PBEsol on rescaled r2SCAN geometries run on MoSi₂ (space group I4/mmm), (001) cleavage through a layer of substitutional Sc on Mo sites, C11b structure, 2.44 Sc per nm² or 1 per 4 primitive cells of the plane, neutral cell, cut between atomic planes 1.33 Å apart, with Si outermost on both sides (remark: not checked against measurements) finished: relaxed ΔW_sep per Sc atom (bulk-to-surface E_seg, negative if embrittling) = -1.90 eV, relative change in relaxed work of separation with respect to the pure crystal = -14.1 %, relaxed W_sep (total for the two surfaces) = 4.53 J m⁻²